First-principles data

At the PBE+D3(BJ) level, WVSe4 (P-3m1) (on the lattice of WMoSe4) shows a magnetic moment of 0.15 μB per atom.
According to DFT-r2SCAN, double perovskite Ba2NiMoO6 has a magnetic moment of 0.00 μB per atom.